Computed values

compound; case; method; remark; result
the gas-phase dissociative ionization e⁻ + WOCl4(C2H4) → WCl4(C2H4)⁺ + O + 2 e⁻; -; r2SCAN-D4//ωB97X-D3(BJ); not checked against measurements; thermodynamic threshold energy at 0 K 13.87 eV
clean W(110) vs. a-Si3N4 bearing 4.3 NH2/nm² and 4.3 NH/nm²; "initial uptake of HfCl4 after the inhibitor benzotriazole (100 Pa; a full layer wherever it stays), p_precursor = 10 Pa"; transition-state theory on r2SCAN+rVV10 (no better than guessing on published processes); "this method missed its lab check on sticking probabilities; first steps on ideal surfaces, not a film's selectivity; one patch of a glass that a learned potential made; the limits are for a further step that takes 1 s or no time; the slab has a lower form; this approach missed its lab check on selectivity; uptake on Si3N4 is rough; uptake on W(110) may be too high"; "lower limit of log10 of the uptake-rate ratio W(110)/Si3N4 at 350 °C 13.5; upper limit of log10 of the uptake rate on W(110) over that on Si3N4 at 350 °C 16.2"
amorphous In-Ga-Zn oxide (In:Ga:Zn = 2:1:1); "O atom (neighbours Ga at 1.80 Å (which has 4 O), In at 2.05 Å (6 O), In at 2.16 Å (6 O); 2.2 Å from the defect) at an O vacancy (charge +2; the missing O was bonded to 1 In and 2 Ga; nearest metals Ga at 2.3 Å, In at 2.5 Å, Ga at 2.6 Å, In at 3.1 Å and In at 3.6 Å)"; LAK on r2SCAN geometries; "such values missed their lab check; a learned potential made the glass"; "¹⁷O quadrupolar coupling constant C_Q 3.94 MHz; electric-field-gradient (EFG) asymmetry η 0.64"
a-InGaZnO4 (low density, 4.75 g/cc); "Ga atom (bonded to 4 O; 3.61 Å from the defect) at an O vacancy (charge 0; the missing O was bonded to 1 In and 2 Zn; nearest metals In at 2.0 Å, Zn at 2.2 Å, Zn at 2.6 Å, Ga at 3.1 Å and Ga at 3.3 Å)"; r²SCAN; "not checked against measurements; a learned potential made the glass; includes a lasting rearrangement of the glass; with the core hole its sign may differ"; "initial-state Ga 1s core-level binding energy shift relative to the Ga average in the defect-free film -0.30 eV; change in the atom's initial-state Ga 1s binding energy on introducing the defect -0.18 eV"